Calculated properties

We ran rev-vdW-DF2 on CuSbTe (C2/m) and found that its E$_{surf}$ for the lowest-energy termination of the most easily formed face is 0.18 J/m² and its WF of the most easily formed facet in its most stable termination is 4.13 eV.
When LaGeBO$_5$ (P3$_1$) is calculated with r²SCAN, the calculated direct gap E$_g$^dir is 4.83 eV.
We ran HSE on calcite-type GaBO$_3$ (R$\bar{3}$c) and found that its calculated direct gap E$_g$^dir is 6.26 eV and its calculated band gap with SOC is 6.25 eV.
We ran r²SCAN+rVV10 on Ag8Hg3Sn4NbSe16 (P1) and found that its enthalpy of formation is -0.26 eV/atom.
We ran r²SCAN on Ba$_4$Au$_7$SbF$_{32}$ (P1) and found that its modulus of elasticity in shear is 11 GPa and its elastic modulus (E) is 28 GPa.
When KSCN (Pnma) is calculated with r²SCAN, the self-trapped hole level depth is 2.25 eV and the self-trapped hole (STH) binding energy is 0.82 eV.
We ran r²SCAN+rVV10 on Cs$_2$Si$_2$Se$_5$ (C2/c) and found that its D$_{calc}$ is 3.92 g cm⁻³, its decomposition energy (negative if stable) is -42 meV per atom and its crystal binding energy relative to isolated atoms is 3.75 eV/atom.
When the Ti$_2$NbO$_6$(100) surface (P4$_2$/mnm) is calculated with r²SCAN, the WF is 4.75 eV.
When As$_4$Se$_3$ (R$\bar{3}$m) is calculated with r²SCAN+D4, the compression modulus is 38 GPa.
When AcSBr (P21/c) is calculated with r²SCAN+rVV10, the average volume per atom is 32.9 Å³/atom.
We ran r²SCAN on TbHf$_{15}$Ti$_{16}$Al$_{16}$ (P$\bar{3}$m1) and found that its D$_{calc}$ is 7.63 g cm⁻³, its decomposition energy (negative if stable) is 36 meV per atom and its density of states at the Fermi level is 0.83 per eV per atom.
We ran r²SCAN+rVV10 on Ag1 Te2 Tm1 (P-3m1) (remark: 4f levels left out) and found that its calculated E$_{gap}$ is 0.85 eV.
We ran r²SCAN on HfTi$_3$Si$_2$ (Fmm2) and found that its net magnetic moment μ is 0.00 μ_B/atom.
We ran B3LYP on Mg9Hg7O16 (C2/m) (no spin) and found that its average volume per atom is 13.7 Å³/atom.
When LaPt$_2$Al$_2$ (I4/mmm) is calculated with r²SCAN, the compression modulus is 123 GPa.
We ran HSE on K$_2$SnTe$_5$ (I4/mcm) and found that its calculated direct gap E$_g$^dir is 1.05 eV.